Simulation summary

1. reaction Ru(Me-amd)2(CO)2* → Ru(Me-amd)2(CO)* + CO* on Ru(0001), Me-amd: N,N'-dimethylacetamidinate: RPBE//rev-vdW-DF2 (remark: this method puts whole depositions too far uphill) reaction energy for separately adsorbed reactants and products -0.29 eV
2. reaction H2* + Cl* → HCl* + H* on Al-terminated Al3Ta(110) precovered with 8.6 Cl per nm², 1.4 nm² cell: rev-vdW-DF2 (remark: not checked against measurements; the surface itself rearranges; an adsorbed state may be short-lived; the layer rearranges into a lower form than its reference; the layer has a lower arrangement that the search missed; may include a further rebuilding of the surface) reaction energy for separately adsorbed reactants and products 0.19 eV